Crystal & Symmetry & System & Functional & Remark & Result \\
\hline
La-doped InGaZnO₄ (R3m, 11.1% of In sites substituted, 1.4×10²¹ cm⁻³) & - & Ga/Zn layer-ordered crystal, periodic neutral dopants, pristine r2SCAN cell, no SOC & LAK on r²SCAN geometries & not checked against measurements & doping-induced valence band edge shift (aligned at the host cores) 0.008 eV; band-unfolding weight of the VBM state 98 %; La contribution to the valence band maximum 0.1 %; doping-induced conduction band edge shift (aligned at the host cores) 0.169 eV; conduction-band-edge spectral weight after doping 93 %; La character of the CBM 0.4 % \\
adsorbate-free Mo(110) & - & band of the C-C stretch of CH bonded to two C and Ru (mixed with the bend of CH bonded to two C and Ru; the higher in wavenumber of 2 such; 2 modes per cell) at the reacting site after the step RuCp2 → Ru(C5H5)* + C5H5*, computational cell 1.1 nm² in area & DFT-PBEsol & such values missed their lab check in r2SCAN+rVV10; the product may have lower forms & intensity-weighted average harmonic wavenumber 1352 cm^-1 \\
fluorinated monoclinic HfO2(001), with 7.6 bridging F per nm², then modified (added HF: 0.9 per nm²) & - & recoil ejection of HfF from the surface, Hf at z_top − 1.74 Å (z_top = highest atom), HfF kicked as one unit along the outward normal, bonded to the surface via 4 Hf-O and 2 Hf-F, A = 1.06 nm², T = 0 K & DFT-r2SCAN & - & mean d_Hf-O to the surface prior to the kick 2.17 Å; mean d_Hf-F to the surface prior to the kick 2.09 Å; Hf–F distance inside the group before the recoil kick 1.92 Å; net charge of the group from Bader analysis before the impulse 2.03 e; Bader charge on the kicked Hf atom before the kick 2.72 e; average Bader charge on the bonded F neighbours prior to recoil -0.73 e \\
amorphous Ga-Zn oxide (Ga:Zn = 5:1) & - & O atom (bonded to 3 Ga; 3.37 Å from the defect) at interstitial H (charge -1; as H on metal; nearest metals Ga at 1.5 Å, Ga at 2.7 Å, Ga at 2.8 Å, Ga at 3.2 Å and Zn at 3.4 Å) & DFT-r2SCAN & such values missed their lab check; a learned potential made the glass; usually not the lowest form at this charge & ¹⁷O C_Q 5.85 MHz; electric field gradient asymmetry parameter 0.50 \\
amorphous In-Ga-Zn oxide (In:Ga:Zn = 1:3:2) & - & Ga atom (with a share of the trapped electrons; neighbours O at 1.87, 1.90 and 1.94 Å; nearest metal Ga at 2.66 Å; 1.6 Å from the defect) at an O vacancy (charge 0; the missing O was bonded to 2 Ga and 1 Zn; nearest metals Ga at 1.5 Å, Ga at 1.6 Å, Zn at 1.9 Å, Ga at 3.5 Å and Zn at 3.5 Å) & LAK ΔSCF on r²SCAN geometries & not checked against measurements; a learned potential made the glass & Ga 2p BE shift vs. mean Ga BE of the defect-free film 0.23 eV \\
Si diffusion along the coincidence interface of Cu(111) with bcc Ta(110) & - & matched at 14:10 surface cells, rotated by 10.2°, Ta strained by 3.1% and -2.7% & DFT-PBEsol & the same calculation in r2SCAN missed its lab check; an idealized interface & substitutional silicon energy relative to the most stable silicon state there 0.00 eV; ΔE(Si_Cu–V_Cu) vs. the lowest-energy Si configuration there 0.44 eV; E(Si interstitial or interstitialcy) − E(most stable Si state there) 1.54 eV \\
NiAl & #221 & dissolved La, chemical potentials bounded by the elemental phases or spontaneous vacancy formation, competing compounds not considered & optB86b-vdW on r²SCAN geometries & the same calculation in r2SCAN missed its lab check; may not be converged with the cell's size; this route is in doubt & activation energy for Ni-vacancy-mediated diffusion at equilibrium under Ni-rich conditions, referenced to the most stable site 5.63 eV; equilibrium activation energy Q for diffusion via Ni vacancies in the Al-rich limit, measured from its lowest-energy site 2.43 eV \\
Ru at the coincidence interface of Ir(111) with N-terminated WC-type TaN(0001) & - & one solute atom per 1.02 nm², matched at 16:13 surface cells, rotated by 13.9°, TaN strained by 2.7% and 2.7% & RPBE & the same calculation in r2SCAN missed its lab check; an idealized interface, with no sites tried inside the TaN; the fracture surfaces are metastable & effect of solute on work of separation, per solute atom, Rice-Wang (positive = cohesion-enhancing, negative = embrittling), TaN-side fracture surface carrying the solute 1.22 eV \\
HfZrO4 & Pc & Mg on Hf's site next to Ta on Hf's site, polar orthorhombic phase, Hf and Zr in alternate (001) planes, charge 0, spin 1/2, about C1 symmetry, nucleus: O with 2 Hf at 2.02 to 2.21 Å and 1 Zr at 2.17 Å, 2.62 Å from the atom with the most spin & DFT-HSE06 & - & p-projected spin magnetization within the atom's PAW sphere 0.056 electrons \\
a-In–Ga–Zn–O with cation ratio In:Ga:Zn = 4:1:1 & - & O atom (bonded to 2 In and 1 Ga; 2.71 Å from the defect) at interstitial H (charge +1; as a hydroxyl; nearest metals Ga at 2.3 Å, Ga at 2.6 Å, In at 2.7 Å, Zn at 3.2 Å and In at 3.2 Å) & DFT-r2SCAN & not checked against measurements; a learned potential made the glass; without the cell's charged background, about 0.2 eV higher per unit of positive charge; with the core hole its sign may differ & ΔEB(O 1s, initial state) with respect to the pristine-film O average 0.04 eV; initial-state O 1s core-level shift (CLS) from the same atom's binding energy in the pristine structure -0.04 eV \\
wurtzite GaN & #186 & interstitial H atom next to the N self-interstitial (Hᵢ–Nᵢ), M_tot = 1 μ_B at q = +1, M_tot = 0 μ_B at q = 0 & DFT-r2SCAN & from an extrapolated curve; such barriers missed their lab check, and real ones can be far lower & classical hole-capture energy barrier from the crossing of the configuration-coordinate curves, initial charge 0 0.03 eV \\
Si0.5Ge0.5(100)-(2×1), with one H on each dimer atom, then modified (added O: 1.6 per nm²) & - & recoil ejection of SiH from the surface, kick along the outward normal to the group SiH as a whole, which has 2 Si-Ge and 1 Si-O bonds to the surface and whose Si lies 1.36 Å below the highest atom, 1.22 nm² cell at 0 K, one trajectory after a recoil of 11.69 eV & r²SCAN molecular dynamics & - & peak force opposing SiH ejection 6.11 eV/Å; SiH rise at max. force 1.06 Å; ejection angle from the surface normal as the SiH clears the surface 45 degrees; lateral kinetic energy of SiH as it clears the surface 0.86 eV; internal (rotational + vibrational) kinetic energy of the ejected SiH as it comes clear 0.41 eV; slab kinetic energy as SiH clears the surface 1.22 eV \\
ZnTe & F-43m & N on Te's site next to a vacancy of Te, charge +1, Cs symmetry, local vibrational mode: the 3rd highest of 6 found about its light atoms, mainly a stretch of Zn-N & DFT-r2SCAN & the structure may be metastable in r2SCAN; further local modes may be missing & proportion of the vibrational mode's kinetic energy localised on the nitrogen of the defect 0.91; squared amplitude of the normalized mass-weighted eigenvector on a Zn atom 2.01 Å from the defect N 0.06; angle of the mode eigenvector to a ⟨111⟩ axis at the defect's nitrogen atom 9 degrees \\
B diffusion along the coherent interface of Rh(111) with Ru(0001) & - & coincidence lattice with 1:1 surface cells, θ = 0°, ε(Ru) = -0.6%, -0.6% & RPBE & the same calculation in r2SCAN missed its lab check; an idealized interface & barrier to interstitial diffusion of B along [1̄01] 1.95 eV; barrier to interstitial diffusion of B along [12̄1] 1.95 eV \\
H interstitial in amorphous Sn-Zn-O (Sn:Zn = 2:1) & - & charge -1, hydroxyl O bonded to Sn at 2.05 and 2.22 Å, next O at 1.68 Å from H & DFT-r2SCAN & a learned potential made the glass; this method's wavenumbers just missed their lab check & O-H stretching mode frequency (harmonic) 3037 cm^-1; d(O–H) 1.000 Å; net Bader charge of H 0.62 e \\
aqueous-phase [Pb(C₄H₅O₆)(H₂O)₄]+ & - & roughly square pyramidal, singlet, ligand bound by 1 carboxyl O, protonated at alcohol O ×2 and carboxyl O; ligand, in any protonation state: L-tartrate & B3LYP-D4/C-PCM with no outer waters & - & highest harmonic vibrational frequency 3832 cm^-1 \\
GaMe3 adsorbed on AlN(10-10), with one F on each top Al and one H on each top N & - & molecularly adsorbed at 1.08 per nm² & HSE06-D3//r²SCAN+rVV10 & not checked against measurements & E_ads (negative for stable adsorption) -0.77 eV \\
α-quartz SiO₂(0001) with 9.7 geminal silanols per nm², after adding 2.8 HF per nm² & - & one impact of a neutral 50 eV Ar atom, incident along the normal, on a line that passes 1.49 Å from H 2.4 Å above the top and 1.65 Å from O 1.6 Å above the top, slab at 0 K, depths below the host's highest atom, negative above it & r²SCAN molecular dynamics & the total energy wasn't well conserved; one trajectory, not a mean & E_kin of the slab at 0.8 fs 0.00 eV; E_kin of the slab at 5 fs 0.00 eV; E_kin of the slab at 9.2 fs 0.00 eV; E_kin of the slab at 13.4 fs 0.14 eV; E_kin of the slab at 17.6 fs 1.19 eV; E_kin of the slab at 22 fs 3.80 eV \\
reaction intermediate of ScCl₃ + BBr₃ → ScBrCl₂ + BBr₂Cl (ligand exchange, gas phase) & - & S = 0, old bonds retained and new bonds formed, not on the reaction path & PW6B95-D3(BJ)//ωB97X-D3(BJ) & not checked against measurements & 298 K enthalpy referenced to the isolated reactants -76.4 kJ/mol \\
AlP (F-43m) with Te on 6.25% of the P sites (1.5×10²¹ cm⁻³) & - & periodic array of neutral dopants, at the undoped r2SCAN lattice, no spin-orbit coupling & HSE06 on r²SCAN geometries & not checked against measurements & doping-induced shift of the lowest level of the split conduction band edge -0.470 eV; CB-edge spectral weight in the lowest split level 33 %; energy of the second-lowest split conduction-band-edge level in the doped crystal relative to the undoped edge 0.006 eV; unfolded spectral weight of the second-lowest component of the split conduction band minimum 66 % \\
Mo-site Si at the commensurate tetragonal MoSi₂(110)/TiN(111) heterointerface, Ti-terminated on the TiN side & - & antisite at the most open Mo position, 0.71 nm² per antisite, 4:9 matched surface cells, 0.1° in-plane twist, 0.9% and 0.6% strain on TiN & DFT-r2SCAN & not checked against measurements; an idealized interface, with no sites tried inside the TiN & energy of the segregated solute minus that of the solute on a substitutional site in bulk MoSi₂ -3.77 eV \\
molybdenite (MoS₂) & #194 & S-site C (C_{S}), M_tot = 0 μ_B at q = 0, M_tot = 1 μ_B at q = -1 & HISS + one-dimensional multiphonon theory with HSE06 coupling & from an extrapolated curve; other routes probably dominate; such values missed their lab check badly, and real capture can be far faster & electron trapping cross-section at room temperature, direct multiphonon mechanism, trap charge 0 before capture 6.1e-17 cm² \\
diamond cubic Si & Fd-3m & Sn on Si's site next to interstitial Ni, charge +1, spin 1/2, about Cs symmetry, nucleus: Sn with 4 Si at 2.51 to 2.66 Å and 1 Ni at 2.52 Å, part of the defect, 2.52 Å from the atom with the most spin & DD-PBE0 on HSE06 geometries & sensitive to the k-mesh; the isotropic part lacks core polarization & a_iso(¹¹⁹Sn) -2.16 MHz; anisotropic part (A∥ − a)/2 of the ¹¹⁹Sn hyperfine interaction -88.6 MHz \\
Ni2Al3 & P-3m1 & Si on Ni's site, rich limits set by the pure elements or spontaneous vacancies, ignoring other compounds & RPBE on r²SCAN geometries & not checked against measurements & dissolution energy of Si from bulk Si (Ni-rich) 1.69 eV; dissolution energy of Si from bulk Si (Al-rich) 0.20 eV \\
pristine amorphous InGaZnO₄ & - & reaction SiH(NMe2)3 → SiH(NMe2)2* + NMe2* (dissociative adsorption), simulation box cross-sectional area: 1.16 nm2 & r²SCAN+rVV10 & one patch of a glass that a learned potential made; charges from the smooth valence density & net Bader charge on the gas-derived atoms at the transition state 0.36 e; Q_Bader (gas-derived atoms, adsorbed products) 0.41 e \\
α-Al2O3 & R-3c & Ru on Al's site, charge -2, spin 1/2, about C1 symmetry, nucleus: Ru with 6 O at 2.10 to 2.30 Å, part of the defect and with the most spin & DD-PBE0 on HSE06 geometries & this charge is never the stable one & ∫(ρ↑ − ρ↓) dV over the atom's Voronoi cell 0.820 electrons \\
near-interface Ge dangling bond backed by three Ge, SiO₂ on Ge(001) & - & 1.1 Å into the Ge from interface 2, total charge 0, reaction: Ge• + H2O → Ge-OH + H & HISS & one path at one site in one model; the released atom ends up bonded, not free; not checked against measurements & reaction energy (negative = exothermic) 1.13 eV \\
interstitial O near the interface of amorphous Al2O3 on amorphous InGaZnO4 & - & 1.5 Å into the amorphous InGaZnO4 from interface 2, bonded to 1 Al + 1 O at charge 0, bonded to 1 Al + 2 In at charge -2 & TASK & one site in one model; includes a wider rearrangement of the stack; not converged with the cell's size; the same calculation in HSE06 missed its lab check & effective correlation energy U_eff at charge state -1 -0.21 eV \\
beta-Si3N4 & P63/m & Ir on Si's site, charge -1, spin 1, about Cs symmetry, nucleus: N with 2 Si at 1.66 to 1.67 Å and 1 Ir at 1.94 Å, 1.94 Å from the atom with the most spin & r²SCAN on HSE06 geometries & the ground state is unsure; in a test radical the isotropic part was over 25% off the all-electron value & ¹⁴N isotropic hyperfine coupling constant 10.6 MHz; ¹⁴N dipolar HFCC A_dip (A∥ = A_iso + 2A_dip) -2.64 MHz \\
elementary step *HCOOH → *HCOO + *H on Rh(211) in the presence of 1.7 adsorbed MeCp per nm² & - & slab area 1.78 × 10⁻¹⁴ cm² per cell & harmonic transition-state theory on r²SCAN+rVV10//rev-vdW-DF2 & the same calculation in rev-vdW-DF2 missed its lab check on clean surfaces' barriers; the layer has a lower arrangement that the search missed; the slab's lower magnetic state isn't used & log10 kf(200 °C) in s⁻¹ 12.1; log10 kf(300 °C) in s⁻¹ 12.2; log10 kf(400 °C) in s⁻¹ 12.4; log10 of the site-normalized backward rate constant in s⁻¹ at unit coverages, 300 °C 1.9 \\
interstitial H in amorphous Ga-Sn oxide (Ga:Sn = 1:1) & - & charge +1, as a hydroxyl whose O is bonded to Sn at 2.13 Å, Sn at 2.23 Å, Sn at 2.46 Å, with the next O 1.87 Å from H & DFT-r2SCAN & a learned potential made the glass; this method's wavenumbers just missed their lab check & O-H stretching mode frequency (harmonic) 3396 cm^-1; d(O–H) 0.983 Å; net Bader charge of H 0.61 e \\
an N dangling bond (backed by three Ga) with added Cl near the interface of Si3N4 on the polar faces of Al0.25Ga0.75N & - & 1.0 Å into the Al0.25Ga0.75N from interface 2, the N face, (000-1), of Al0.25Ga0.75N against Si3N4 & DFT-r2SCAN & one site in one model; the site was built around H, so may be tight; a lower structure may be missing; the passivant doesn't stay bonded at the defect; the defect moves or rebonds away from this site; not checked against measurements & binding energy of Cl relative to a free Cl atom (positive if bound), charge state -1 before and after binding -0.11 eV; binding energy relative to an isolated Cl atom with the Fermi level at midgap of Al₀.₂₅Ga₀.₇₅N (positive = bound) 0.14 eV; binding energy relative to an isolated Cl atom with the Fermi level at the conduction band minimum of Al₀.₂₅Ga₀.₇₅N (positive = bound) 1.59 eV \\